First-principles data

According to DFT (r2SCAN), Ti6PdAs2 (space group P-62m) has an ε1 at 633 nm of -2.6 and an imaginary part of the dielectric constant at a wavelength of 633 nm of 23. At the r2SCAN+U level, Na3NiSiO7C (space group P21/m) shows a Vzz at the C nucleus of 2.92 ×10²¹ V/m² and a quadrupole asymmetry parameter for carbon of 0.26. At the DFT (r2SCAN) level, the La-Y-Mg compound La6YMg2 (space group Fmmm) shows a nearest-neighbour bond length d(La–Mg) of 3.42 Å and a nearest-neighbour bond length d(La–Y) of 3.52 Å. At the r2SCAN+U level, Co3TiP4O16 (space group Pm) shows an electron effective mass of 20.00 m0. At the DFT (r2SCAN) level, SrMg3Si2 (space group C2/m) shows a DOS(EF) of 0.29 per eV per atom. According to DFT (r2SCAN), the Nb-Cr-Mn compound NbCrMn4 (space group F-43m) has an interband contribution to ε2 at 3 eV of 20 and an interband contribution to ε2 at 5 eV of 9.8. According to DFT (r2SCAN), Ti2TaPtN (space group P4/mmm) has a maximum ρλ over the transport axes of 16.5 ×10⁻¹⁶ Ω m² and a current spin polarisation P of -13 %. At the r2SCAN+U level, Na2LiCeI6 (space group R3) shows a nearest-neighbour bond length d(Li–I) of 2.99 Å, a nearest-neighbour bond length d(Ce–I) of 3.14 Å and a nearest-neighbour bond length d(Na–I) of 3.15 Å. At the DFT (r2SCAN) level, the lithium zirconium vanadium selenide Li3ZrV2Se6 (space group C2/m) shows a ΔEf of -1.3 eV atom⁻¹. At the DFT (r2SCAN) level, Sc2ZrInB (space group P4/mmm) shows an In 5p orbital occupancy per atom of 2.8, an In 5p-band center vs. EF (occupied states) of -1.35 eV, a B 2p orbital occupancy per atom of 2.7 and a B 2p-band center vs. EF (occupied states) of -1.60 eV. At the DFT (r2SCAN) level, the Mg-Pd-Cu compound Mg3PdCu (space group Cmcm) shows an interband contribution to ε2 at 3 eV of 6.7 and an interband contribution to ε2 at 5 eV of 2.8. At the DFT (r2SCAN) level, the scandium zirconium phosphide ScZr5P6 (space group C2/m) shows an average volume per atom of 19 Å³/atom. At the DFT (r2SCAN) level, Cs2Np2PO4F7 (space group P21/c) shows an electron DOS mass mde of 10 m0, an effective conduction band density of states (300 K) of 8.3e+20 cm^-3, a separation between the lowest conduction band and the next one of the same spin of 0.00 eV, an opposite-spin CB edge relative to the overall CB minimum of 0.98 eV, a hole DOS mass mdh of 11 m0 and an effective DOS Nv (T = 300 K) of 8.9e+20 cm^-3. According to DFT (r2SCAN), the Ca-Rh-Ir compound Ca2Rh3Ir (space group P63/mmc) has an ε1 at 633 nm of -5.1 and an imaginary part of the dielectric constant at a wavelength of 633 nm of 21. At the DFT (r2SCAN) level, Mg2Pd3In3 (space group P63/mcm) shows a volume-specific absorption cross-section σ_abs/V of a small sphere in H₂O (400–700 nm) of 15 μm²/μm³ and a volume-specific absorption cross-section σ_abs/V of a small sphere in H₂O (700–1350 nm) of 3.5 μm²/μm³. At the DFT (r2SCAN) level, the zirconium iridium carbide Zr3IrC (space group Cmcm) shows an elastic constant C44 of 50.5 GPa, an elastic constant C55 of 84.9 GPa and an elastic constant C66 of 99.4 GPa. At the DFT (r2SCAN) level, UIrPt4 (space group F-43m) shows a theoretical band gap Eg of 0.0 eV. As measured, it has a band gap of 0 eV (AuBe5 type, a metal, no gap). At the hybrid DFT (HSE06) level, TiRu7O16 (space group Immm) shows a maximum hole effective mass over all directions of 2.8 m0, a hole DOS mass mdh of 1.5 m0 and an effective DOS Nv (T = 300 K) of 4.6e+19 cm^-3. According to DFT (r2SCAN), ScCu8Ga3 (space group P3m1) has a Bader partial charge averaged over Sc sites of 1.59 e, a Bader partial charge averaged over Cu sites of -0.25 e and a Bader partial charge averaged over Ga sites of 0.13 e. At the r2SCAN + spin-orbit coupling level, Fr3Rb2IO6 (space group C2/m) shows an energy separation of the spin-split valence bands of 0.00 meV, a spin-splitting coefficient αVB of 0.00 eV Å, a magnitude of the conduction-band spin splitting of 0.00 meV and a conduction-band spin-splitting coefficient α of 0.00 eV Å. At the hybrid DFT (HSE06) level, C8H8FNO2 (space group P21/c) shows a theoretical Eg^dir of 5.11 eV and a theoretical SOC-corrected band gap of 4.95 eV. At the DFT (r2SCAN) level, the Cr-Fe-Ir compound CrFe4Ir (space group F-43m) shows a μ_Cr of -3.36 Bohr magnetons, a μ_Fe of 2.72 Bohr magnetons and a μ_Ir of 0.56 Bohr magnetons. According to DFT (r2SCAN), the Mo-Rh-Pt compound Mo2Rh5Pt5 (space group C2/m) has a Bader partial charge averaged over Mo sites of 1.19 e, a Bader partial charge averaged over Rh sites of -0.08 e and a Bader partial charge averaged over Pt sites of -0.40 e. According to DFT (r2SCAN), Ti4C2SeS (space group P-6m2) (remark: metallic, and in good metals electrons carry most of the heat) has a κel at 300 K from the Wiedemann–Franz relation of 36 W/m·K, a Pugh ratio (K/G) of 1.35, a longitudinal sound velocity vL of 8.26 km s⁻¹, a transverse sound velocity of 5.04 km s⁻¹, an average elastic wave velocity vm of 5.57 km s⁻¹, a Debye temperature of 706 K and a minimum lattice thermal conductivity of 1.9 W/m·K. At the r2SCAN+rVV10 level, La6SiBi2Te3 (space group C2/m) shows a La 5d projected DOS at the Fermi level (states/eV per La atom) of 0.59, a La 4f projected DOS at the Fermi level (states/eV per La atom) of 0.084, a Si 3p projected DOS at the Fermi level (states/eV per Si atom) of 0.088, a Bi 6s projected DOS at the Fermi level (states/eV per Bi atom) of 0.002, a Bi 6p projected DOS at the Fermi level (states/eV per Bi atom) of 0.087 and a Te 5s projected DOS at the Fermi level (states/eV per Te atom) of 0.002. At the DFT (r2SCAN) level, the Sc-Hf-Ir compound ScHf5Ir6 (space group Immm) shows a ΔEf of -1.0 eV atom⁻¹. At the DFT (r2SCAN) level, the mercury iridium fluoride HgIrF6 (space group R-3) shows an electron effective mass of 33.00 m0. At the DFT (r2SCAN) level, the Ti-W-Ir compound Ti3WIr2 (space group Cmmm) shows a nearest-neighbour bond length d(Ti–W) of 2.67 Å and a nearest-neighbour bond length d(Ti–Ir) of 2.70 Å. At the DFT (r2SCAN) level, the Ta-Mo-Cr compound Ta4Mo3Cr (space group P4/mmm) shows a DOS(EF) of 0.72 per eV per atom. According to DFT (r2SCAN), Co3VSe2S2 (space group Cmm2) has an average volume of cobalt atoms by Bader partitioning of 13.4 Å3, an average volume of vanadium atoms by Bader partitioning of 9.8 Å3, an average volume of selenium atoms by Bader partitioning of 28.5 Å3 and an average volume of sulfur atoms by Bader partitioning of 24.8 Å3. At the DFT (r2SCAN) level, the calcium palladium antimonide CaPd5Sb3 (space group Cmcm) shows a Bader partial charge averaged over Ca sites of 1.47 e, a Bader partial charge averaged over Pd sites of -0.38 e and a Bader partial charge averaged over Sb sites of 0.14 e. According to r2SCAN+rVV10, C12H8Br2CoN4 (space group Pnnm) has an electron mass parallel to the c-axis of 24 m0.